Calculated properties

When CuMoO4-III (P-1) is calculated with PBEsol+SOC (remark: not the ground state), the magnetic moment is 0.16 μB/atom.
When a LiBa2RuO6(110) slab (Fm-3m) (film 11.3 angstroms in thickness) is calculated with r2SCAN, the magnetic moment is 0.10 μB/atom.
We ran r2SCAN on a CsCuF3(101) slab (P4/mbm) (film 8.4 angstroms in thickness) and found that its magnetic moment is 0.20 μB/atom.
When CrMo3Fe16Rh4 (P-43m) is calculated with r2SCAN (remark: doubtful), the magnetic moment is 1.76 μB/atom.
We ran r2SCAN on a TiCrN(100) slab (P4/nmm) (film 4.4 angstroms in thickness) (remark: doubtful) and found that its magnetic moment is 0.54 μB/atom.
We ran PBEsol+SOC on a PaCl4(001) slab (I4_1/amd) (film 5.6 angstroms in thickness) (remark: doubtful) and found that its magnetic moment is 0.10 μB/atom.
When a thin (110)-oriented layer of ErZn (thickness of about 7 Å, with substitution of the outermost Er by Y) is calculated with PBEsol, the magnetic moment is 0.46 μB/atom.
When a sheet of BaRh2F12 (P-1) (2 layers) is calculated with LDA, the magnetic moment is 0.27 μB/atom.